First-principles data

Calculations on Mg on Cu's site in CuAlS2 (P-4m2) with r²SCAN with HSE06 band edges (remark: further charges may be stable) yield a trap level E_t − E_v (1−/1+) of 2.66 eV and a trap depth E_c − E_t (1−/1+) of 0.09 eV.
With r²SCAN+rVV10 with HSE06 band edges, we obtain for a sulfur antisite on the antimony site (S_{Sb}) in YSbS3 (P2_1/m) (growth conditions most conducive to defect formation) a ΔE_f(q = +1) with the Fermi energy at the VBM of 1.00 eV, a ΔE_f(q = 0) with the Fermi energy at the VBM of 1.68 eV and a ΔE_f(q = -1) with the Fermi energy at the VBM of 1.76 eV.